First-principles data

| Compound | Symmetry | Method | Result |
|---|---|---|---|
| barium copper scandium oxide Ba$_{4}$Cu$_{2}$Sc$_{2}$O$_{9}$ | Fmmm, #69 | HSE06 hybrid DFT | calculated smallest direct band-gap energy E$_{g}$,dir 2.38 eV |
| SrAl2As2 | P2/m | r2SCAN meta-GGA | energy above the ground-state hull 41 meV per atom; cohesion energy 3.77 eV per atom; ρ$_{calc}$ 3.92 g/cc |
| YPd7 | Fm-3m | r2SCAN meta-GGA | L* value 78; a* coordinate in CIELAB color space 1; CIELAB b* (+ yellow, − blue) 3; CIELAB chroma 3 |
| C$_{20}$H$_{16}$CoN$_{6}$O$_{10}$ | P$\bar{1}$, #2 | r2SCAN+rVV10 | Co magnetic moment 2.58 Bohr magnetons |